[GGA-PBEsol] LaRhPdSbAs, (100) film, about 9 Å thick (on the ordered crystal's own axes), with Cu for the outermost Rh: work function = 4.09 eV
[HSE] NbV₅W₄ (P4/mmm), (1 1 0) face, 4.3 Å film: work function = 4.73 eV